When CF on Ru(0001) with one hcp-hollow O per four surface Ru atoms in a (2×2) arrangement (coverage 0.99 per nm², reacted: split into CO (with O from the surface, on Ru) and F (on Ru), 1 C-F bond opened) is calculated with r2SCAN+rVV10 (remark: not checked against measurements; other products may be lower), the reactive chemisorption energy, gas-phase reference (negative = exothermic) is -5.63 eV.
When gaseous Mg(O2CH)2 (name: bis(formato)magnesium) is calculated with ωB97M-V//ωB97X-D3(BJ) (remark: not checked against measurements), the ionisation energy (vertical) is 11.65 eV and the adiabatic ionization potential with rearrangement of the cation is 10.47 eV.